According to PBEsol, an atomically thin sheet of TaS₂ (tantalum disulphide) has a density of states N(E) averaged over approximately EF ± 0.2 eV of 0.492 states/eV per atom.

According to r²SCAN, Li2AlGa2As [P3m1] has a density of states N(E) averaged over approximately EF ± 0.2 eV of 0.177 states/eV per atom.

At the rSCAN level, PbRuAs₂ [#160] (at 4 GPa) shows a density of states N(E) averaged over approximately EF ± 0.2 eV of 0.689 states/eV per atom and an average vF of 4.254 10⁵ m/s.

According to PBEsol, B2 NiMn [#221] has a density of states N(E) averaged over approximately EF ± 0.2 eV of 0.769 states/eV per atom, an average vF of 3.511 10⁵ m/s, a spin polarization around the Fermi energy of -63.74 % and a largest local magnetic moment (spin contribution) of 3.419 μB.